{"formula": "Co", "sg": "P63/mmc", "case": "cleavage through a sheet of Bi on Co sites in the (0001) plane, 4.78 Bi per nm² or 1 per 4 primitive cells of the plane, neutral cell, cut between atomic planes 1.98 Å apart", "xc": "RPBE on rescaled PBEsol geometries", "remark": "not checked against measurements", "relaxed work of separation W_sep (both surfaces combined) [J/m²]": 1.142}
{"formula": "a-GaZnO (Ga:Zn = 1:5)", "case": "O atom (neighbours Ga at 1.89 Å (which has 4 O), Zn at 2.00 Å (4 O), Zn at 2.03 Å (4 O), Zn at 2.11 Å (5 O)), quenched, defect-free, sample ID 3", "xc": "LAK ΔSCF on r2SCAN geometries", "remark": "not checked against measurements; a learned potential made the glass", "O 1s core-level binding energy shift relative to the O average in the defect-free film [eV]": 0.60}
{"formula": "O vacancy close to the Si(111)/SiO₂ interface", "case": "layer: amorphous SiO₂, distance from interface 1: 4.5 Å, bonded atoms: 2 Si", "xc": "TASK", "remark": "one site in one model; one charge is only metastable; the same calculation in HSE06 missed its lab check", "+2/+1 CTL with respect to the VBM of Si [eV]": -0.99, "+2/0 CTL with respect to the VBM of Si [eV]": -1.57, "+1/0 CTL with respect to the VBM of Si [eV]": -2.15}
{"formula": "isolated Ni adatom at the A-type step (square microfacet) of Au(111)", "xc": "transition-state theory on PBEsol with r2SCAN+rVV10's prefactor", "remark": "the same calculation in r2SCAN+rVV10 missed its lab check on barriers", "hop frequency per pathway on the terrace at 25 °C [s⁻¹]": 3.1e+09, "hop frequency per pathway on the terrace at 100 °C [s⁻¹]": 1.1e+10, "hop frequency per pathway on the terrace at 250 °C [s⁻¹]": 4.7e+10}
{"formula": "bare Cu(111)", "case": "C atom (bonded to 3 H and C; one of 2 alike) of intact adsorbed HNEt2, coverage 1.14 per nm²", "xc": "r2SCAN on r2SCAN+rVV10 geometries", "Bader effective charge of carbon in the ground state [e]": 0.01, "peak-to-peak variation of the initial-state carbon 1s shift among like atoms [eV]": 0.14}
{"formula": "exchange reaction SnH₃(CH₃)(g) + AlH₃(g) → SnH₄(g) + AlH₂(CH₃)(g)", "xc": "PBE0-D3(BJ)//ωB97X-D3(BJ)", "remark": "not checked against measurements", "enthalpic barrier at 298 K from infinitely separated reactants along the singlet reaction path [kJ/mol]": 29.3}
{"formula": "bare zinc-blende ZnS(110)", "case": "Cl atom (bonded to Si, and to Zn of the surface) of intact adsorbed SiMe3Cl, coverage = 0.82/nm2", "xc": "HSE06 ΔSCF on r2SCAN+rVV10 geometries", "remark": "its lab check passed, but had no case like this", "Cl 2p3/2 binding energy (referenced to the vacuum level of the adsorbate-free surface, calibrated to one measured line) [eV]": 205.23}
{"formula": "missing As atom near the Al₂O₃/In₀.₅Ga₀.₅As(001) interface, As-terminated on the In₀.₅Ga₀.₅As side", "case": "3.8 Å into the In₀.₅Ga₀.₅As from interface 1, the upper As-terminated (001) face of In₀.₅Ga₀.₅As against Al₂O₃, site bonded to 2 Ga + 2 In", "xc": "r²SCAN", "remark": "one site in one model; includes a wider rearrangement of the stack; the same calculation in HSE06 missed its lab check", "spacing of the (q/q−1) and (q+1/q) charge transition levels, U_eff = ε(q/q−1) − ε(q+1/q), at q = +2 [eV]": -0.81, "spacing of the (q/q−1) and (q+1/q) charge transition levels, U_eff = ε(q/q−1) − ε(q+1/q), at q = +1 [eV]": 1.26}